First-principles data

[DFT (PBEsol)] Hf0.5Zr0.5O2 in the polar orthorhombic Pca2_1 structure with La replacing 6.25% and Sc replacing 6.25% of the cations, charge-balanced by vacancies on 3.12% of the O sites, fully relaxed, single Hf14Zr14La2Sc2O62 SQS (remark: the polar phase is strongly distorted): mean static dielectric constant at fixed strain = 27.4, static relative permittivity εr along the long axis a at constant strain = 22.9, εb at fixed strain (static) = 28.3, εc at fixed strain (static, polar axis) = 30.9
[HSE06 hybrid DFT] t-phase (P42/nmc) HfO2 with Gd and Ge dopants on 12.5% and 6.25% of the cation sites and compensating vacancies on 3.12% of the O sublattice, fully relaxed, single Hf26Gd4Ge2O62 SQS (remark: the same calculation in r2SCAN+rVV10 missed its lab check; the tetragonal cell is distorted, and is tetragonal only on average): mean static dielectric constant at fixed strain = 31.9, smallest principal value of εr^S (static) = 24.8, second-largest principal static permittivity at constant strain = 31.8, greatest principal value of the static relative permittivity tensor at zero strain change = 39.1
[HSE06 hybrid DFT] ZrO2 in the polar orthorhombic Pca2_1 structure with Gd replacing 6.25% and Ti replacing 3.12% of the cations, charge-balanced by vacancies on 1.56% of the O sites, fully relaxed, single Zr29Gd2TiO63 SQS: mean static dielectric constant at fixed strain = 27.2, static relative permittivity εr along the long axis a at constant strain = 21.1, εb at fixed strain (static) = 27.9, εc at fixed strain (static, polar axis) = 32.6
[DFT-LDA] monoclinic (P21/c) Hf0.25Zr0.75O2 with Sr on 3.12% of the cation sites and compensating vacancies on 1.56% of the O sites, stress-free, one quasi-random Zr24Hf7SrO63 cell: mean static dielectric constant at fixed strain = 19.0, smallest principal value of εr^S (static) = 15.7, second-largest principal static permittivity at constant strain = 19.9, greatest principal value of the static relative permittivity tensor at zero strain change = 21.5
[DFT (PBEsol)] monoclinic (P21/c) Hf0.5Zr0.5O2 with Ga on 6.25% of the cation sites and compensating vacancies on 1.56% of the O sites, clamped to the polar phase's (001) plane at +3% biaxial strain, in its own lowest orientation, one quasi-random Hf15Zr15Ga2O63 cell (remark: not checked against measurements): mean static dielectric constant at fixed strain = 19.5, out-of-plane static dielectric constant at constant strain, long and twofold axes lying in the film plane = 21.4, direction-averaged optical permittivity = 5.04, smallest principal value of εr^S (static) = 16.8, second-largest principal static permittivity at constant strain = 20.1, greatest principal value of the static relative permittivity tensor at zero strain change = 21.7
[DFT-LDA] La-substituted rutile TiO2 (8-f.u. supercell, 4 La_Ti, 2 oxygen vacancies), lowest arrangement found, stress-free, space group Cc, the ideal rutile cell's axes a ≤ b, single domain at 0 K and fixed strain (remark: the same calculation in r2SCAN+rVV10 missed its lab check; the rutile cell is probably only metastable; the rutile cell is partly reconstructed; undoped rutile TiO2 comes out much too soft): mean static relative permittivity = 21.8, static dielectric constant along a = 21.0, static permittivity εb = 21.0, εc(0) = 23.6
[DFT (PBEsol)] polar orthorhombic (Pca21) ZrO2 with Sm on 12.5% of the cation sites and compensating vacancies on 3.12% of the O sites, stress-free, one quasi-random Zr28Sm4O62 cell (remark: a more distorted form of the stress-free polar phase is lower): mean static dielectric constant at fixed strain = 28.7, static relative permittivity εr along the long axis a at constant strain = 22.1, εb at fixed strain (static) = 28.6, εc at fixed strain (static, polar axis) = 35.2
[r2SCAN meta-GGA] t-Hf0.5Zr0.5O2:Gd (P42/nmc) with 12.5% Gd on the cation sublattice and 3.12% charge-compensating V_O on the O sublattice, -2% biaxial strain relative to the polar phase's (111) plane, lowest-energy orientation for this phase, one Hf14Zr14Gd4O62 SQS cell (remark: the same calculation in r2SCAN+rVV10 missed its lab check; the tetragonal cell is distorted, and is tetragonal only on average; nearer to cubic than to tetragonal): mean static dielectric constant at fixed strain = 29.1, out-of-plane static dielectric constant (constant strain, fourfold axis ~55° from the surface normal) = 32.4, smallest principal value of εr^S (static) = 25.5, second-largest principal static permittivity at constant strain = 28.4, greatest principal value of the static relative permittivity tensor at zero strain change = 33.5
[r2SCAN meta-GGA] monoclinic (P21/c) Hf0.5Zr0.5O2 with Gd on 6.25% of the cation sites, Ce on 3.12% of the cation sites and compensating vacancies on 1.56% of the O sites, stress-free, one quasi-random Zr15Hf14Gd2CeO63 cell: mean static dielectric constant at fixed strain = 19.3, smallest principal value of εr^S (static) = 16.5, second-largest principal static permittivity at constant strain = 19.7, greatest principal value of the static relative permittivity tensor at zero strain change = 21.7
[DFT (PBEsol)] polar Pca2₁ phase of Hf0.5Zr0.5O2 with 3.12 cat.% Mg and 3.12 cat.% W, fully relaxed, single Hf15Zr15MgWO64 SQS: mean static dielectric constant at fixed strain = 24.9, static relative permittivity εr along the long axis a at constant strain = 21.9, εb at fixed strain (static) = 27.2, εc at fixed strain (static, polar axis) = 25.8
[HSE06 hybrid DFT] tetragonal (P42/nmc) ZrO2 with Y on 12.5% of the cation sites and Nb on 12.5% of the cation sites, stress-free, one quasi-random Zr24Y4Nb4O64 cell (remark: the same calculation in r2SCAN+rVV10 missed its lab check): mean static dielectric constant at fixed strain = 36.2, smallest principal value of εr^S (static) = 22.8, second-largest principal static permittivity at constant strain = 42.3, greatest principal value of the static relative permittivity tensor at zero strain change = 43.5
[DFT (PBEsol)] Pca2₁ HfO2 with 6.25% Sr on cation sites, compensated by vacancies on 3.12% of O sites, fully relaxed, single Hf30Sr2O62 SQS: mean static dielectric constant at fixed strain = 22.5, static relative permittivity εr along the long axis a at constant strain = 20.7, εb at fixed strain (static) = 23.3, εc at fixed strain (static, polar axis) = 23.5
[r2SCAN+rVV10] monoclinic (P21/c) HfO2 with Te on 6.25% of the cation sites, stress-free, one quasi-random Hf30Te2O64 cell: mean static dielectric constant at fixed strain = 18.4, smallest principal value of εr^S (static) = 15.6, second-largest principal static permittivity at constant strain = 19.4, greatest principal value of the static relative permittivity tensor at zero strain change = 20.1
[HSE06 hybrid DFT] polar Pca2₁ phase of ZrO2 with 3.12 cat.% Y and 3.12 cat.% V, fully relaxed, single Zr30YVO64 SQS: mean static dielectric constant at fixed strain = 27.1, static relative permittivity εr along the long axis a at constant strain = 21.8, εb at fixed strain (static) = 29.8, εc at fixed strain (static, polar axis) = 29.6
[HSE06 hybrid DFT] Pca2₁ Hf0.5Zr0.5O2 with 18.8% Sc on cation sites, compensated by vacancies on 4.69% of O sites, fully relaxed, single Hf13Zr13Sc6O61 SQS (remark: the polar phase is strongly distorted; a more distorted form of the stress-free polar phase is lower; linear only in small fields): mean static dielectric constant at fixed strain = 32.7, static relative permittivity εr along the long axis a at constant strain = 23.0, εb at fixed strain (static) = 27.1, εc at fixed strain (static, polar axis) = 48.1
[HSE06 hybrid DFT] t-ZrO2:Yb (P42/nmc) with 6.25% Yb on the cation sublattice and 1.56% charge-compensating V_O on the O sublattice, fully relaxed, single Zr30Yb2O63 SQS (remark: the same calculation in r2SCAN+rVV10 missed its lab check): mean static dielectric constant at fixed strain = 43.3, smallest principal value of εr^S (static) = 20.6, second-largest principal static permittivity at constant strain = 53.4, greatest principal value of the static relative permittivity tensor at zero strain change = 55.7
[DFT (PBEsol)] TiO2 (rutile phase, 8-f.u. supercell, 1 Ti replaced with Hf), film orientation: (101), in-plane lattice: clamped to RuO2, space group: P-1, axes: ideal rutile cell, single domain, temperature: 0 K, fixed strain (remark: the same calculation in r2SCAN+rVV10 missed its lab check; a very soft mode makes the permittivity uncertain normal to the film; for one orientation of the dopants; undoped rutile TiO2 comes out much too soft): mean static relative permittivity = 268, zero-frequency dielectric constant for E ⊥ film plane = 520, static dielectric constant along a = 251, static permittivity εb = 149, εc(0) = 404
[DFT-LDA] polar orthorhombic (Pca21) HfO2 with Al on 12.5% of the cation sites, Ce on 6.25% of the cation sites and compensating vacancies on 3.12% of the O sites, stress-free, one quasi-random Hf26Al4Ce2O62 cell: mean static dielectric constant at fixed strain = 24.5, static relative permittivity εr along the long axis a at constant strain = 20.5, εb at fixed strain (static) = 23.7, εc at fixed strain (static, polar axis) = 29.3
[r2SCAN+rVV10] polar Pca2₁ phase of ZrO2 with 6.25 cat.% La and 6.25 cat.% Ta, (001) film, in-plane biaxial strain -2%, a single quasi-random Zr28La2Ta2O64 configuration (remark: not checked against measurements): mean static dielectric constant at fixed strain = 25.5, ε⊥ (static, normal to the film plane, fixed strain) = 28.8, direction-averaged optical permittivity = 5.09, static relative permittivity εr along the long axis a at constant strain = 21.3, εb at fixed strain (static) = 26.4, εc at fixed strain (static, polar axis) = 28.8
[r2SCAN meta-GGA] tetragonal (P42/nmc) HfO2 with Y on 6.25% of the cation sites and compensating vacancies on 1.56% of the O sites, clamped to the polar phase's (111) plane at -3% biaxial strain, in its own lowest orientation, one quasi-random Hf30Y2O63 cell (remark: the same calculation in r2SCAN+rVV10 missed its lab check; the tetragonal cell is distorted, and is tetragonal only on average): mean static dielectric constant at fixed strain = 21.5, out-of-plane static dielectric constant (constant strain, fourfold axis ~55° from the surface normal) = 20.2, smallest principal value of εr^S (static) = 16.3, second-largest principal static permittivity at constant strain = 22.6, greatest principal value of the static relative permittivity tensor at zero strain change = 25.8
[HSE06 hybrid DFT] Si-doped t-Hf0.5Zr0.5O2 (P42/nmc, 12.5% Si on cation sites), fully relaxed, single Hf14Zr14Si4O64 SQS (remark: the same calculation in r2SCAN+rVV10 missed its lab check; the tetragonal cell is distorted, and is tetragonal only on average; the cell is held, and may deform if free): mean static dielectric constant at fixed strain = 28.7, smallest principal value of εr^S (static) = 18.9, second-largest principal static permittivity at constant strain = 32.6, greatest principal value of the static relative permittivity tensor at zero strain change = 34.5
[r2SCAN meta-GGA] Hf0.5Zr0.5O2:Si (Pca2₁, Si on 6.25% of cation sites), (001) film, in-plane biaxial strain -2%, a single quasi-random Hf15Zr15Si2O64 configuration (remark: not checked against measurements): mean static dielectric constant at fixed strain = 24.2, ε⊥ (static, normal to the film plane, fixed strain) = 29.0, direction-averaged optical permittivity = 4.77, static relative permittivity εr along the long axis a at constant strain = 18.4, εb at fixed strain (static) = 25.1, εc at fixed strain (static, polar axis) = 29.0
[DFT-LDA] perovskite (SrTiO3)_4 containing 1 substitutional Ba at Sr positions, (111) film at -2% biaxial strain, space group Pm, pseudocubic axes a ≤ b ≤ c, single domain at 0 K and fixed strain (remark: the same calculation in r2SCAN+rVV10 missed its lab check; functionals disagree on how polar it is; for one orientation of the dopants; the cell is polar, so this may be a frozen ferroelectric's response; omits the quantum motion that keeps real SrTiO3 non-polar): mean static relative permittivity = 285, zero-frequency dielectric constant for E ⊥ film plane = 400, static dielectric constant along a = 295, static permittivity εb = 280, εc(0) = 280
[DFT-LDA] tetragonal (P42/nmc) ZrO2 with Ce on 6.25% of the cation sites, the dopants occupying adjacent cation planes in turn, normal to the b axis of the polar phase, supercell of Zr30Ce2O64, σij = 0 for all components (remark: the same calculation in r2SCAN+rVV10 missed its lab check): mean static dielectric constant at fixed strain = 39.1, smallest principal value of εr^S (static) = 21.9, second-largest principal static permittivity at constant strain = 47.3, greatest principal value of the static relative permittivity tensor at zero strain change = 48.2
[DFT (PBEsol)] tetragonal (P42/nmc) ZrO2 with Ta on 3.12% of the cation sites and N on 1.56% of the anion sites, stress-free, one quasi-random Zr31TaO63N cell (remark: the same calculation in r2SCAN+rVV10 missed its lab check): mean static dielectric constant at fixed strain = 54.7, smallest principal value of εr^S (static) = 20.1, second-largest principal static permittivity at constant strain = 68.9, greatest principal value of the static relative permittivity tensor at zero strain change = 75.1
[HSE06 hybrid DFT] t-ZrO2:Ca (P42/nmc) with 3.12% Ca on the cation sublattice and 1.56% charge-compensating V_O on the O sublattice, fully relaxed, single Zr31CaO63 SQS (remark: the same calculation in r2SCAN+rVV10 missed its lab check): mean static dielectric constant at fixed strain = 49.9, smallest principal value of εr^S (static) = 20.0, second-largest principal static permittivity at constant strain = 61.6, greatest principal value of the static relative permittivity tensor at zero strain change = 68.1
[r2SCAN+rVV10 with PBEsol's Born charges and ε∞] superlattice of alternating rutile TiO2 and HfO2 layers in the (100) orientation, 3 and 1 cation planes in turn, stress-free, space group P2, the ideal rutile cell's axes, single domain at 0 K and fixed strain (remark: this method missed its lab check; the cell is polar, so this may be a frozen ferroelectric's response; undoped rutile TiO2 comes out much too soft): mean static relative permittivity = 88.9, static dielectric constant perpendicular to the layers = 67.0, static dielectric constant along a = 67.0, static permittivity εb = 79.2, εc(0) = 121
[DFT (PBEsol)] monoclinic ZrO2 (space group P21/c) with 6.25% Ge on the cation sublattice, the dopants stacked plane by plane in adjacent cation planes perpendicular to the c axis of the polar phase, supercell of Zr30Ge2O64, σij = 0 for all components: mean static dielectric constant at fixed strain = 20.6, smallest principal value of εr^S (static) = 17.3, second-largest principal static permittivity at constant strain = 20.9, greatest principal value of the static relative permittivity tensor at zero strain change = 23.4
[DFT-LDA] Pca2₁ Hf0.5Zr0.5O2 with 6.25% La on cation sites, compensated by vacancies on 1.56% of O sites, (001) film, in-plane biaxial strain -1%, a single quasi-random Hf15Zr15La2O63 configuration (remark: not checked against measurements): mean static dielectric constant at fixed strain = 23.1, ε⊥ (static, normal to the film plane, fixed strain) = 25.0, direction-averaged optical permittivity = 5.30, static relative permittivity εr along the long axis a at constant strain = 20.2, εb at fixed strain (static) = 24.1, εc at fixed strain (static, polar axis) = 25.0
[HSE06 hybrid DFT] monoclinic (P21/c) Hf0.5Zr0.5O2 with Gd on 3.12% of the cation sites and Ta on 3.12% of the cation sites, stress-free, one quasi-random Hf15Zr15GdTaO64 cell: mean static dielectric constant at fixed strain = 18.4, smallest principal value of εr^S (static) = 15.4, second-largest principal static permittivity at constant strain = 19.0, greatest principal value of the static relative permittivity tensor at zero strain change = 20.8
[r2SCAN+rVV10] Al-doped m-Hf0.5Zr0.5O2 (P21/c), 6.25 cat% Al, with 1.56% compensating O vacancies, fully relaxed, single Hf15Zr15Al2O63 SQS: mean static dielectric constant at fixed strain = 18.0, smallest principal value of εr^S (static) = 15.1, second-largest principal static permittivity at constant strain = 18.5, greatest principal value of the static relative permittivity tensor at zero strain change = 20.3
[DFT-LDA] rutile TiO2 with 1 Mg for Ti and 1 interstitial Mg in 8 formula units, lowest arrangement found, stress-free, space group P1, the ideal rutile cell's axes a ≤ b, single domain at 0 K and fixed strain (remark: the same calculation in r2SCAN+rVV10 missed its lab check; undoped rutile TiO2 comes out much too soft): mean static relative permittivity = 35.2, static dielectric constant along a = 26.5, static permittivity εb = 27.1, εc(0) = 51.9